First-principles data

Compound  Symmetry  Case  Method  Remark  Result  observed
Mo2TiWS8  Pmm2  neutral S vacancy (V_S) (next to 2 Mo and 1 W), 24-atom cell  HSE06+D3(BJ)  -  mean density of states in a window of roughly ±0.4 eV centred on E_F 0.201 states/eV per atom  -
Al3CoRh2  P4/mmm  -  HSE  -  mean density of states in a window of roughly ±0.4 eV centred on E_F 0.195 states/eV per atom; electron spin polarization in an energy window around E_F 37.09 %; highest spin magnetic moment among all atomic sites 1.215 μB  -
GaNi9V2  P4/mmm  Zn replacing Ga (Zn_Ga), 1 in 4  r²SCAN  -  mean density of states in a window of roughly ±0.4 eV centred on E_F 0.831 states/eV per atom; electron spin polarization in an energy window around E_F 26.72 %; highest spin magnetic moment among all atomic sites 0.376 μB  -
AuPd3  I4/mmm  neutral Pd vacancy (V_Pd) (site 1 of 2), 32-atom cell  GGA-PBEsol  -  mean density of states in a window of roughly ±0.4 eV centred on E_F 1.375 states/eV per atom  -
Zr3Hf5Ti  P-62m  -  LDA+SOC  -  mean density of states in a window of roughly ±0.4 eV centred on E_F 1.082 states/eV per atom  -
Zn6CuPtBa2  R-3m  Li replacing Zn (Li_Zn), 1 in 18  GGA-PBEsol  -  mean density of states in a window of roughly ±0.4 eV centred on E_F 0.516 states/eV per atom  -
Al4Co2Rh  R-3m  -  r2SCAN+rVV10  -  mean density of states in a window of roughly ±0.4 eV centred on E_F 0.560 states/eV per atom  -
Ti5Co2  C2/c  neutral Co interstitial, 28-atom cell  HSE  doubtful: the average over energy may be far from the value at the Fermi level itself, and can even change the other way  mean density of states in a window of roughly ±0.4 eV centred on E_F 0.484 states/eV per atom  -
Sc3GaO  P63/mmc  neutral Sc vacancy, 30-atom cell  GGA-PBEsol  -  mean density of states in a window of roughly ±0.4 eV centred on E_F 0.744 states/eV per atom  -
TiCu2Te3  -  I replacing Te (I_Te) (next to 3 Cu and 2 Ti) in a sheet, 8.33% I  r2SCAN+SOC  -  mean density of states in a window of roughly ±0.4 eV centred on E_F 0.446 states/eV per atom  -
RhRu3  P-6m2  Ag replacing Ru (Ag_Ru) (site 3 of 5), 11.1% Ag  r²SCAN  -  mean density of states in a window of roughly ±0.4 eV centred on E_F 0.929 states/eV per atom  -
ordered Hf0.5Ti0.5NiSi4  P1  -  GGA-PBEsol  -  mean density of states in a window of roughly ±0.4 eV centred on E_F 0.390 states/eV per atom  -
Fe5Si3  P6_3/mcm  -  r2SCAN+rVV10  -  mean density of states in a window of roughly ±0.4 eV centred on E_F 0.695 states/eV per atom; electron spin polarization in an energy window around E_F -60.45 %; highest spin magnetic moment among all atomic sites 2.295 μB  ordered moment 1.05 μB (Mn5Si3 type, for Fe, one of two inequivalent Fe sites)
BiWSc2O8  Cmmm  -  HSE  -  mean density of states in a window of roughly ±0.4 eV centred on E_F 0.101 states/eV per atom  -
Ba2Pd4InSn3  P-4m2  neutral In-on-Pd antisite (site 3 of 3), 30-atom cell  SCAN+rVV10  -  mean density of states in a window of roughly ±0.4 eV centred on E_F 0.518 states/eV per atom  -
InTi2N  R-3m  Al replacing In (Al_In), 1 in 7  LDA  -  mean density of states in a window of roughly ±0.4 eV centred on E_F 0.557 states/eV per atom  -
BaSrCa2Cu  P2/m  -  GGA-PBEsol  -  mean density of states in a window of roughly ±0.4 eV centred on E_F 1.030 states/eV per atom  -
SrPt2In2  P21/m  La substituting for Sr, 25% La  SOGGA11  -  mean density of states in a window of roughly ±0.4 eV centred on E_F 0.486 states/eV per atom  -
AlZn7Sr2  P-4m2  neutral interstitial Al (Al_i), 30-atom cell  HISS  -  mean density of states in a window of roughly ±0.4 eV centred on E_F 0.348 states/eV per atom  -
Al2Cu2Ca  I4/mmm  neutral Cu vacancy (V_Cu) (4-fold site), 30-atom cell  vdW-DF2  -  mean density of states in a window of roughly ±0.4 eV centred on E_F 0.481 states/eV per atom  -
Pt3B  P6_322  -  rSCAN  -  mean density of states in a window of roughly ±0.4 eV centred on E_F 0.384 states/eV per atom  -
CaZr3N4  P63/mmc  Ti substituting for Zr (site 2 of 2), 1 in 18  r²SCAN  -  mean density of states in a window of roughly ±0.4 eV centred on E_F 0.250 states/eV per atom  -
FeZr3Si3  C2/m  Ga replacing Si (Ga_Si) (next to 3 Fe), 1 in 18  HSE  -  mean density of states in a window of roughly ±0.4 eV centred on E_F 0.319 states/eV per atom  -
Ti2SiWC4  Cm  -  HSE  -  mean density of states in a window of roughly ±0.4 eV centred on E_F 0.232 states/eV per atom  -